Compound  Space group  Case  Theory  Calculated band gap [eV]
Hf3ZrCN(010) surface  Amm2, no. 38  11.3 Å thick  PBEsol  0.00